Q: What does r2SCAN+rVV10 give for a gain peak (mostly the O-H stretch of weakly hydrogen-bonded OH bonded to Hf and Si) in the infrared difference spectrum (after less before, reacting groups only, field normal to the surface, 20 cm-1 line width) of the step O-HfBr3* + NH3 → O-HfBr2(NH2)* + HBr (earlier: HfBr4 binds at O-H and loses Br as HBr) on SiO2(101) (α-cristobalite, 4.9 single silanols/nm²) (cell area 1.6 nm²) (remark: such values missed their lab check in r2SCAN+rVV10; the product may have lower forms)?
A: The harmonic wavenumber is 3660 cm-1.